With r²SCAN on HSE06 geometries, we obtain for B_Ga–N_i in wurtzite gallium mononitride (space group #186) (charge +1, spin 1, about Cs symmetry, nucleus: Ga with 4 N at 1.90 to 1.96 Å, 2.74 Å from the atom with the most spin, mean of 2 alike) (remark: the isotropic part lacks core polarization; in a test radical the isotropic part was over 25% off the all-electron value) a ⁶⁹Ga isotropic hyperfine coupling of 66.6 MHz and a Ga-69 dipolar hyperfine constant A_dip (A∥ = A_iso + 2A_dip) of 10.8 MHz.